Computed values

crystal  space group  system  theory  remark  result
wet-etch step in which HF in water breaks the Si-Ge bond of the SiGe cluster model SiH2(GeH3)-GeH3  -  associative pathway, 3 additional explicit waters, etchant concentration 1 mol/L  LC-ωPBE-D3(BJ)/SMD//B3LYP-D4  this method missed its lab check; the change with temperature is unreliable; ωB97M-V's barriers for Ge and SiGe are far above those from measured etch rates  log10 of the reaction rate per bond in 1/s from the Eyring equation at 80 °C with 1 M etchant -3.8
clean alpha-Al2O3 (0001)  -  ordered monolayer of the thiol C11H24S (R-SH → RS* + H*, R = undecyl, H* on a surface anion)  optB88-vdW on rev-vdW-DF2 geometries  not checked against measurements; a small difference, which magnifies errors  grafting energy per additional molecule between grafting densities of 2.56 and 3.41 nm⁻² (negative = favourable) -2.4 eV; grafting energy per additional molecule between grafting densities of 3.41 and 5.11 nm⁻² (negative = favourable) -2.7 eV
Si0.5Ge0.5(100) surface with OH bound to the Si atom and H to the Ge atom of each dimer, on alternating sides of the row  -  Mo atom (in Cl2HMoO2; bonded to 2 O, H and 2 Cl, and to Ge of the surface) of reacted MoO2Cl2 (split into Cl2MoO (on Ge and H) and O (on Ge and Si)), surface coverage 0.82 nm⁻²  r²SCAN+rVV10  one random arrangement of the alloy; other products may be lower  minimum Mo–O bond length 1.66 Å; longest Mo–O bond length 2.20 Å; Mo–H bond length 1.73 Å; minimum Mo–Cl bond length 2.37 Å; longest Mo–Cl bond length 2.40 Å; molybdenum–germanium bond distance to the surface 2.63 Å
α-quartz SiO2  P3221  O vacancy defect (Vac_O), net spin moment: 0 μB for charge 0, 1 μB for charge -1  HISS  the same atoms are lower as another defect; from an extrapolated curve; such barriers missed their lab check, and real ones can be far lower  Marcus barrier for electron capture in charge state 0 0.33 eV
LaF3 (0001) surface  -  ligand transfer F* + Sn(acac)2 → acac* + SnF(acac), which hands acac to a top La atom (originally bonded to 9 F), 1.33 nm^2 surface supercell  r²SCAN+rVV10  the saddle covers only a later part of the step  lower bound on the imaginary frequency of the first-order saddle point 49 cm^-1
amorphous HfO2 with 6.7 OH per 100 Å² of surface  -  reaction [C4H9S]* + MoO2Cl2 → Cl* + [C4H9S]MoO2Cl at a full inhibitor layer of butanethiol (bound by BuSH + OH* → C4H9S* + H2O; 3.3 per nm²), simulation cell cross-section 1.19 nm²  optB88-vdW//r²SCAN+rVV10  not checked against measurements; in the adsorbed product the ligand only bridges to the surface; one patch of a glass that a learned potential made  reaction energy with the products still adsorbed, referenced to the separated reactants -0.68 eV
bilayer of WSSe (S-W-Se from the bottom) on MoSSe (Se-Mo-S from the bottom) in AbA BcB stacking  -  stacking listed bottom to top, anions in uppercase, layers strained to a common in-plane lattice constant  HSE06 on r²SCAN+rVV10 geometries  not checked against measurements  calculated Eg 1.33 eV
the gas-phase ion-pair formation e⁻ + CFClI → CFI⁺ + Cl⁻ + e⁻  -  -  B2GP-PLYP-D3(BJ)//ωB97X-D3(BJ)  not checked against measurements  thermodynamic threshold (T = 0 K) 8.43 eV